First-principles data

TiO2:Dy,H (rutile, 1 Dy_Ti + 1 H_i in 16 f.u.) (lowest arrangement found, stress-free, space group P1, the ideal rutile cell's axes a ≤ b) was studied in PBEsol on r²SCAN+rVV10 geometries (remark: not checked against measurements; the rutile cell can't hold a distortion that may lower it), where its average a-axis dynamical effective charge of titanium equals 5.96 e, its average Z*_bb(Ti) equals 6.03 e, its mean Born effective charge Z*_cc of Ti equals 7.28 e, its average a-axis dynamical effective charge of dysprosium equals 4.47 e, its average Z*_bb(Dy) equals 4.53 e and its mean Born effective charge Z*_cc of Dy equals 4.92 e.